Simulation summary

r²SCAN gives MnPt₅ [No. 65] a largest atom-resolved magnetic moment of 4.09 μ_B, a μ_0M of 0.67 T, an abs(P(E_F)) of 23 % and an E(lowest non-FM order) − E(FM) of 5 meV per magnetic atom.